DFT results

r2SCAN meta-GGA predicts that avogadrite (KBF4) [Pnma] has a high-frequency dielectric constant ε∞ (r2SCAN) of 1.82.

rev-vdW-DF2 gives K2SnGeF6 [Pm] a net magnetization of 0.00 μ_B/atom.

r2SCAN+U gives Tl₂MnO₃ [P2₁/m, no. 11] a ΔHf of -1.29 eV per atom.

r2SCAN meta-GGA gives Na₄PdAuH₄ [P4/mmm, no. 123] (wavelength: 633, thickness: 10) a CIELAB yellow-blue coordinate b* of 13, a chroma of 13, a flat-surface absorptance averaged over the solar spectrum of 52 %, a light transmittance τv for a 10-nm-thick layer of 73 % and a width of the hyperbolic energy window of 0.77 eV.